Computed values

compound  symmetry  case  functional  remark  substitution energy E_sub [eV]
BaMoF₆ (barium molybdenum fluoride)  No. 148  substitutional vanadium impurity at the molybdenum site, site fraction 1/4  DFT-PBEsol  -  -2.19
Sc₆P₂As₃Sb  No. 2  Te_As center (site 1 of 2), site fraction 1/9  vdW-DF2  doubtful: it includes the strain energy of another functional's geometry  0.52
intermetallic YAgAl  No. 157  Pb_Ag center (next to 6 Al and 3 Y), site fraction 1/9  r²SCAN+rVV10  -  0.70
NbRuNiAl  I-4m2  Ir substituting for Ru, 1 in 8  hybrid DFT (HSE06)  doubtful: it includes the strain energy of another functional's geometry  -0.28